First-principles data

DFT (LDA) predicts that carborundum (space group P3m1) has an a of 2.944 Å, a lattice parameter c of 16.84 Å, a mass density of 3.162 g/cc, a ⟨d_NN⟩ of 1.777 Å and a shortest Si nearest-neighbor distance of 1.822 Å. When SiC (phase not stated) is measured, the density is 3.21 g/cm³ (platelets).

DFT-PBE gives ordered Ba4BiAs0.5P0.5 (space group Amm2) an E_form of -0.75 eV/atom.

DFT-PBEsol gives PdNiSi (space group F-43m) a volume of 14.1 Å³ per atom.

DFT-PBE gives ordered Sc0.8In0.2N (space group C2/m) ((001) plane strained biaxially by -0.8%) a theoretical E_g of 0.71 eV.

SevenNet-0 (machine-learned potential) gives HfTiO4 (space group I41md) a volume of 11.7 Å³ per atom.

DFT-PBEsol gives AgLaNCl (space group R3m) ((0001) plane strained biaxially by +2%) a lattice strain perpendicular to the (0001) planes of -2.205 %.

PET-OMat-S (machine-learned potential) gives ordered PbZnS1.5Se0.5 (space group P3m1) (remark: without LO-TO splitting) a maximum zone-center phonon frequency (no LO-TO splitting) of 293 cm-1.

PBE+D3(BJ) predicts that VPtS4 (space group P2/m) (under 0.5 GPa pressure) has a longest Pt–neighbour distance in the first coordination sphere of 2.408 Å and a relative volume change of -1.034 %.

DFT-PBEsol predicts that Mg2CeLa (space group Fm-3m) ((001) plane strained biaxially by +0.5%) (remark: doubtful) has a DOS within ~0.2 eV of E_F of 2.622 states/eV per atom and a spin polarization near E_F of 58.58 %.

DFT-r2SCAN predicts that AgMg2GaS4 (space group Pmn2_1) has a volume of 22.1 Å³ per atom.

DFT-r2SCAN predicts that ordered AlP0.5As0.5 (space group P3m1) ((0001) plane strained biaxially by -0.75%) has a softest optical mode frequency at q = 0 (negative if unstable) of 52.24 cm-1, an average electronic part of the relative permittivity of 7.736, an isotropically averaged refractive index n(λ → ∞) of 2.781 and a birefringence (n_e − n_o) of 0.013.

DFT-PBEsol gives Zn2InAlO5 (space group P6_3/mmc) (+2% (0001) biaxial strain, out-of-plane dimension fixed) a softest optical mode frequency at q = 0 (negative if unstable) of 41.27 cm-1, an average electronic part of the relative permittivity of 4.353, an isotropically averaged refractive index n(λ → ∞) of 2.086 and a birefringence (n_e − n_o) of -0.039.

PET-OMat-S+D3(BJ) (machine-learned potential) predicts that ordered AlSe0.625S0.375 (space group Pm) has an E_form of -0.74 eV/atom.

GFN1-xTB (tight binding) predicts that indium monophosphide ((001) plane strained biaxially by -1.5%) has a strain energy of 2.965 meV per atom and a mean in-plane normal stress in the tension-positive convention of -1.205 GPa.

DFT-PBEsol predicts that MoSi2-type Au2Al (under uniaxial strain of -1% in the [001] direction) has a softest optical mode frequency at q = 0 (negative if unstable) of 94.25 cm-1.

rev-vdW-DF2 predicts that Ge2As2Te5 (space group P-3m1) ((0001) plane strained biaxially by +4.5%) has a volume of 28.8 Å³ per atom.